Simulation summary

| compound | symmetry | functional | bulk modulus [GPa] |
|---|---|---|---|
| VCoO<sub>4</sub> | Cc | r2SCAN+U | 190 |
| AgPd | P6<sub>3</sub>/mmc | r2SCAN | 142 |
| Bi<sub>2</sub>Nd | Cmce | r2SCAN+rVV10 | 57 |
| DyCa<sub>4</sub>O<sub>5</sub> | R-3m | r2SCAN | 127 |